DFT results

- gaseous SiMe3(NiPr2)⁺, doublet, cation of: (diisopropylamino)trimethylsilane: ωB97X-D3(BJ) Hirshfeld spin population on the diisopropylamido ligand 0.92